Calculated properties

compound & space group & case & experiment & theory & remark & result \\
\hline
tetragonal B$_2$Mo$_4$SiTc & I4/mcm, No. 140 & spin-orbit: if heavy & - & r2SCAN with the coupling to phonons & - & electronic heat capacity coefficient calculated with r2SCAN, after any correction for spin-orbit interaction 27.04 mJ/(mol K²) \\
tetragonal BHf$_5$N$_4$ & I4/m, No. 87 & - & - & r2SCAN, from the optical spectrum & - & plasma frequency of the Drude term 6.19 eV \\
tetragonal KNaSi$_2$ & I4$_1$/acd, No. 142 & - & - & HSE06 hybrid DFT & - & computed energy gap 1.47 eV \\
tetragonal GeN$_2$Zn & I-42d, No. 122 & - & - & r2SCAN meta-GGA & - & crystal density 6.09 g/cm³; energy above the lowest-energy combination of other phases 6 meV/atom; E$_{coh}$ 4.06 eV/atom \\
cubic Ga$_2$LiRu & Fm-3m, No. 225 & - & - & r2SCAN meta-GGA & - & crystal density 7.61 g/cm³; E$_{coh}$ 3.74 eV/atom; electronic DOS g(E$_F$) 0.387 per eV per atom \\
orthorhombic CaNa$_4$Pd & Cmcm, No. 63 & - & - & r2SCAN meta-GGA & - & computed energy gap 0.00 eV \\
cubic Br$_8$GeSn & F-43m, No. 216 & - & - & r2SCAN+rVV10 & - & bulk modulus K 6 GPa \\
BeAl4S7 & Cc & - & - & r2SCAN meta-GGA & - & crystal density 2.31 g/cm³; energy above the lowest-energy combination of other phases 3 meV/atom; E$_{coh}$ 4.48 eV/atom \\
NiGeSi2O7 & P1 & temperature: 300 & - & Boltzmann equation in r2SCAN+U & without scattering by spins & orientation-averaged phonon thermal conductivity at T = 300 K from r²SCAN+U Boltzmann transport calculations 10.46 W/m-K; r2SCAN+U phonon thermal conductivity at 300 K in the direction of poorest heat conduction 9.80 W/m-K; κ$_{lat}$ anisotropy ratio (max/min) at 300 K from BTE calculations using r2SCAN with a Hubbard U correction 1.15 \\
wurtzite-derived BeN$_2$Si & - & temperature: 300 & - & DFT (PBEsol) & - & c-axis lattice thermal conductivity at 300 K (BTE, PBEsol) 159.87 W/m-K \\
hexagonal N$_8$TaZr$_7$ & P-6m2, No. 187 & - & - & r2SCAN meta-GGA & - & bulk modulus K 269 GPa \\
RuAsSe & P21/c & - & density 8.11 g/cm³ (arsenopyrite type, 298 K, X-ray density) & r2SCAN+rVV10 & - & crystal density 8.07 g/cm³; energy above the lowest-energy combination of other phases 58 meV/atom; E$_{coh}$ 4.65 eV/atom \\
orthorhombic AlB$_8$Mg$_2$Ti & Pmmm, No. 47 & - & - & r2SCAN meta-GGA & - & modulus of elasticity in shear 157 GPa; tensile modulus 368 GPa \\
cubic Cd$_2$Nb$_2$O$_7$ & Fd-3m, No. 227 & - & density 6.28 g/cm³ (cubic, 298 K) & r2SCAN meta-GGA & - & crystal density 6.19 g/cm³; energy above the lowest-energy combination of other phases 12 meV/atom; E$_{coh}$ 5.50 eV/atom \\
Zr6Al5C9 & P63/mmc & - & - & r2SCAN+rVV10, for the best-conducting or the mean polarisation & - & lowest plasmon energy for the electric field along the most conductive direction or averaged over directions 1.16 eV \\
CaSiN2 & P212121 & - & - & r2SCAN with the gap of HSE06, with independent particles & - & highest principal refractive index n$_{max}$ (λ → ∞) 2.10; single-oscillator energy E$_0$ 9.2 eV \\
trigonal COs$_6$V$_2$ & P-3m1, No. 164 & - & - & time-dependent r2SCAN & - & TDDFT principal electron energy-loss peak position 30.0 eV \\
monoclinic BaO$_6$ & C2/c, No. 15 & - & - & r2SCAN with the gap of HSE06, with independent particles & - & imaginary refractive index k of the film at 193 nm 0.35; refractive index n of the film at 193 nm 1.99 \\
tetragonal HgMg$_2$Se$_4$Zn & I-42m, No. 121 & - & - & r2SCAN+rVV10 & - & bulk modulus K 55 GPa \\
Pt3In2Sb & C2/c & - & - & r2SCAN+rVV10 & - & formation energy -0.58 eV/atom \\
trigonal Ge$_4$Se$_3$ & P-31m, No. 162 & - & - & HSE06 hybrid DFT & - & net magnetic moment μ 0.00 μB per atom \\
rhombohedral LaS$_3$Tl$_3$ & R-3, No. 148 & - & - & r2SCAN+rVV10 & - & crystal density 6.51 g/cm³; energy above the lowest-energy combination of other phases 39 meV/atom; E$_{coh}$ 4.05 eV/atom \\
wayneburnhamite (Ca$_2$O$_{11}$Pb$_3$Si$_3$) & - & - & - & r2SCAN+rVV10 & - & pressure coefficient of the mean refractive index 15.96 10⁻³ per GPa; maximum stress-optic coefficient 4.89 per TPa; maximum M$_2$ (longitudinal acoustic mode) 11.81 10⁻¹⁵ s³/kg; max. Brillouin FOM (n⁷p²/ρv) 225 10⁻⁹ m² s/kg \\
rhombohedral BrINa$_4$Sb$_2$Sn$_2$ & R3m, No. 160 & - & - & HSE06+D3 & - & cell volume per atom 28.9 A^3/atom \\
monoclinic Bi$_2$CaHgMg$_2$Na$_6$O$_{12}$ & P2, No. 3 & - & - & r2SCAN meta-GGA & - & cell volume per atom 12.5 A^3/atom \\
triclinic Al$_3$Te$_5$ & P-1, No. 2 & - & - & r2SCAN meta-GGA & - & net magnetic moment μ 0.00 μB per atom \\
hexagonal BiFeInSc$_3$Zr$_3$ & P-6, No. 174 & - & - & DFT (PBEsol) & - & net magnetic moment μ 0.00 μB per atom \\
orthorhombic Ba$_2$Bi$_2$Zn & Ibam, No. 72 & - & - & r2SCAN+rVV10 & - & r2SCAN-BTE phonon thermal conductivity at 300 K, maximised over all directions 1.56 W/m-K \\
tetragonal AgCuHgSnTe$_4$ & I-4, No. 82 & - & - & HSE06 with spin-orbit coupling & - & momentum-space separation Δk of the Weyl nodes nearest the Fermi energy from HSE06 0.00 Å⁻¹; log10 of the conduction electron concentration in cm⁻³ at 300 K (HSE06) 17.5 \\
tetragonal GaMg$_2$Zn & I4/mcm, No. 140 & (411) face & - & r2SCAN meta-GGA & - & surface energy γ 0.76 J m⁻² \\
K2WMo2ReO12 & R-3m & - & - & r2SCAN meta-GGA & - & energy above the lowest-energy combination of other phases 49 meV/atom; E$_{coh}$ 5.58 eV/atom; electronic DOS g(E$_F$) 0.19 per eV per atom \\
orthorhombic KMn$_2$Sn$_2$Te$_8$Tl$_3$ & P222, No. 16 & temperature: 300 & - & r2SCAN+rVV10 & without scattering by spins & r2SCAN-BTE phonon thermal conductivity at 300 K, maximised over all directions 0.58 W/m-K; direction-averaged phonon thermal conductivity of the isotopically pure crystal at 300 K from the Boltzmann transport equation with r2SCAN 0.36 W/m-K; κ$_{lat}$ along the a axis at 300 K from the phonon Boltzmann equation in r2SCAN 0.25 W/m-K; κ$_L$ along b at 300 K (r2SCAN, phonon BTE) 0.22 W/m-K; c-axis lattice thermal conductivity at 300 K from the Boltzmann transport equation with r2SCAN 0.58 W/m-K \\